DFT results

| compound | space group | case | theory | remark | result |
|---|---|---|---|---|---|
| NiRh2Sb3Te3 | P212121 | - | r2SCAN | - | formation energy -0.42 eV/atom |
| SmNi2B2 | C2/c | (11-1)-oriented surface | RPBE | - | adsorption energy of N by RPBE -1.25 eV |
| anti-CdI2-type tantalum hemicarbide | - | - | PBE | - | magnetic moment 0.00 μB/atom |
| TlAsO3 | R-3 | - | vdW-DF3-opt2 | - | volume 16.3 Å³/atom |
| Ba5Ta2O10 | C2 | compare: mixture | PBEsol | - | volume in PBEsol 16.02 Å³ per atom; formation energy in PBEsol -2.979 eV per atom |
| neutral OV center in 3C-SiC with a back C atom under (+1.4, +1.4, −0.6)% strain | - | - | r2SCAN | - | zero-phonon line 1.200 eV; Huang-Rhys factor S 1.16; Stark dipole along z -0.796 D |
| YZnAsO | R-3m | (10-14) surface | r2SCAN | - | surface energy 0.53 J/m2 |
| tantalum diphosphide | C2/m | - | r2SCAN | - | volume 15.9 Å³/atom |
| KCuSc2Te4 | Cmcm | - | r2SCAN+rVV10 | - | calculated least direct gap 0.65 eV |
| ZnNiF6 | R-3 | - | r2SCAN+rVV10 | - | formation energy -2.09 eV/atom |
| ZnThTeO6 | P312 | - | r2SCAN+rVV10 | - | hole mass in the heaviest direction 4.22 mₑ; holes' distance to the next band at their edge 0.11 eV; electrons' least distance to the next band, among the states near their edge 1.86 eV; holes' least distance to the next band, among the states near their edge 0.00 eV |
| Al2AsSb on −1.2%-strained Ge5Sn3 (anion first) | - | - | HSE06 with PBE spin-orbit shift and PBE potential alignment | positive if it keeps its carrier in the second material | valence band offset 0.717 eV; conduction band offset 0.911 eV |